the reaction Ru(chd)(CO)* → Ru(chd)* + CO* on Al-terminated RuAl(100), chd: 1,3-cyclohexadiene / rev-vdW-DF2 (remark: this method missed its lab check; the saddle has no imaginary mode on a rigid slab) / activation barrier from the adsorbed reactant 1.60 eV
CH3N(CH)CH* dissociation into CH3NCH* and CH* on the Al/Rh-terminated RhAl(110) surface / RPBE//rev-vdW-DF2 / activation barrier from the adsorbed reactant 1.03 eV
*CH3C(C)CH3 → *CH3C(C)CH2 + *H over Rh(111) / rev-vdW-DF2 (remark: this method missed its lab check) / activation barrier from the adsorbed reactant 0.70 eV
reaction Zr(N(CH3)2)2* → Zr(N(CH3)2)* + N(CH3)2* on Si-terminated ZrSi2(021) (axes c < a < b) / RPBE//rev-vdW-DF2 / activation barrier from the adsorbed reactant 0.71 eV
the reaction HCO* → CH* + O* on Mo(111) / RPBE//rev-vdW-DF2 / activation barrier from the adsorbed reactant 0.59 eV
reaction Ru(C2H5)Cp(CO)* → Ru(C2H5)(Cp)* + CO* on Ru(10-15) / optB88-vdW//rev-vdW-DF2 (remark: the same calculation in rev-vdW-DF2 missed its lab check; the barrier may be far too high, as the path may not begin at the reactant's lowest pose) / activation barrier from the adsorbed reactant 0.54 eV
transformation of surface-bound Mo(NH2)Br into surface-bound Mo(HBr)(NH) on the Mo/N-terminated (001) facet of β-phase Mo2N / RPBE//rev-vdW-DF2 (remark: the program warned about an electronic state; only an estimate, as no saddle converged) / activation barrier from the adsorbed reactant 2.55 eV
the reaction Ta(N(CH3)2)* → Ta* + N(CH3)2* on N-terminated ε-TaN(10-11) / rev-vdW-DF2 (remark: this method missed its lab check) / activation barrier from the adsorbed reactant 1.01 eV
CH4(ads) → CH3(ads) + H(ads) on Ir(111) at an I precoverage of 5.8 nm⁻², cell cross-section 1.03 nm^2 / rev-vdW-DF2 (remark: this method missed its lab check on clean surfaces' barriers) / activation barrier from the adsorbed reactant 0.89 eV / reverse activation barrier from the separately adsorbed products 0.83 eV / energy of the transition state relative to the gas-phase reactant 0.66 eV / energy of the transition state less that on the clean surface, both relative to the gas 0.21 eV
Al(N(CH3)2)(Me-amd)* → Al(N(CH3)2)* + Me-amd* on the Al/Ir-terminated IrAl(110) surface, Me-amd: N,N'-dimethylacetamidinate / optB88-vdW//rev-vdW-DF2 (remark: the same calculation in rev-vdW-DF2 missed its lab check; DFT didn't follow the whole path) / activation barrier from the adsorbed reactant 0.98 eV
decomposition RhF3* → RhF2* + F* over MnP-structured RhSi (011), Si termination, axes b < a < c / r2SCAN+rVV10//rev-vdW-DF2 (remark: the same calculation in rev-vdW-DF2 missed its lab check; a reactant or product has no intact minimum; further bonds break past the saddle) / activation barrier from the adsorbed reactant 0.10 eV
CHCHCCHCHC* dissociation into CHCCHCHC* and CH* on Co(0001) / rev-vdW-DF2 (remark: this method missed its lab check) / activation barrier from the adsorbed reactant 0.91 eV
the reaction AlBrI2* → AlI2* + Br* on Al-terminated Al3Ti(110) / rev-vdW-DF2 (remark: this method missed its lab check) / activation barrier from the adsorbed reactant 0.09 eV / energy of the transition state relative to the gas-phase reactant -2.28 eV
reaction cyclo[CH(Si)CHCHCHCH]* → (Cp)* + Si* on Si/Ti-terminated C54-TiSi2(131) (axes a < b < c) / rev-vdW-DF2 (remark: this method missed its lab check; the saddle is mainly another motion than the bond's breaking) / activation barrier from the adsorbed reactant 0.10 eV
hfac ligand transfer from SiH3OC(CF3)(CHC(CF3)(O))* to the Cu(111) surface to give SiH3*, hfac: hexafluoroacetylacetonate / rev-vdW-DF2 (remark: this method missed its lab check; it probably has a faster way to split) / activation barrier from the adsorbed reactant 0.51 eV / energy of the transition state relative to the gas-phase reactant -0.28 eV
reaction ring-C6* → chain-C6* on Ru/Si-terminated CsCl-type RuSi(110), chain-C6: a chain of bare carbon atoms, ring-C6: a ring of bare carbon atoms / optB88-vdW//rev-vdW-DF2 (remark: the same calculation in rev-vdW-DF2 missed its lab check; the surface itself rearranges) / activation barrier from the adsorbed reactant 1.90 eV